DFT results

We ran r2SCAN on Ce3LaN6Y2 (C2/m, #12) and found that its bare plasma frequency ωpl is 1.94 eV, its root-mean-square Fermi velocity is 2.00 ×10⁵ m/s, its resistivity–mean free path product (ρλ) is 30.8 ×10⁻¹⁶ Ω m², its ωp,min is 1.67 eV, its max. plasma freq. is 2.09 eV and its product of bulk resistivity and mean free path (ρ0λ) along the optimal axis is 26.0 ×10⁻¹⁶ Ω m².
We ran r2SCAN on Cu2F6Rb3 (I4/mmm, #139) and found that its formation energy from the elements is -2.34 eV/atom.
We ran r2SCAN on BaNi4In6 (I-42m) and found that its mean interband ε″ (800–2500 nm) is 32.
When MnRu (Pm-3m, #221) is calculated with r2SCAN, the reflectivity at 450 nm is 58 %, the reflectivity at 550 nm is 53 %, the reflectivity at 633 nm is 56 % and the reflectivity at 650 nm is 55 %.
We ran r²SCAN+rVV10 on Se5Sn6Te (C2/m, #12) and found that its avg. Bader vol. (Sn) is 23.9 Å3, its avg. Bader vol. (Te) is 35.9 Å3 and its avg. Bader vol. (Se) is 30.3 Å3.
When F6GaRh (C2/m, #12) is calculated with r²SCAN+rVV10, the electric field gradient Vzz at Ga is -3.39 ×10²¹ V/m², the ηQ(Ga) is 0.47, the absolute value of the nuclear quadrupole coupling constant of gallium is 14.0 MHz, the Ga NQR frequency ν_NQR (highest line) is 7.26 MHz, the electric field gradient Vzz at Rh is 5.02 ×10²¹ V/m² and the ηQ(Rh) is 0.38.
We ran r2SCAN on GaMg6Pt5 (Immm, #71) and found that its avg. Bader vol. (Mg) is 5.4 Å3, its avg. Bader vol. (Pt) is 27.8 Å3 and its avg. Bader vol. (Ga) is 18.9 Å3.
When C7H7N5O2S (P-1, #2) is calculated with r²SCAN+rVV10, the elastic stiffness constant C11 is 23.8 GPa, the elastic stiffness constant C12 is 5.0 GPa, the elastic stiffness constant C13 is 8.6 GPa, the elastic stiffness constant C22 is 35.9 GPa, the elastic stiffness constant C23 is 3.1 GPa and the elastic stiffness constant C33 is 24.5 GPa.
We ran r2SCAN on N6Sr3W2 (I4/mmm, #139) and found that its unscreened Drude ħω_p is 2.13 eV, its minimum unscreened plasma energy over polarizations is 0.07 eV, its lowest plasmon frequency is 0.77 eV, its interband transition threshold is 1.04 eV, its width of the transparency window above the plasmon is 0.28 eV and its percentage of solar radiation absorbed by an opaque slab is 71 %.
When BaLa2O7W (P2_1/c, #14) is calculated with r2SCAN, the electric field gradient Vzz at Ba is 9.59 ×10²¹ V/m², the ηQ(Ba) is 0.76, the absolute value of the nuclear quadrupole coupling constant of barium is 54.7 MHz, the Ba NQR frequency ν_NQR (highest line) is 29.9 MHz, the electric field gradient Vzz at W is -6.75 ×10²¹ V/m² and the ηQ(W) is 0.39.
We ran r2SCAN on CaGaSr3 (P4_2/mnm, #136) and found that its NN Ga–Ga separation is 2.60 Å, its shortest Ca–Ga bond length is 3.27 Å and its shortest Sr–Ga bond length is 3.41 Å.
When niobium indium carbide (Nb2InC) (R3m, #160) is calculated with r2SCAN, the formation energy from the elements is -0.52 eV/atom.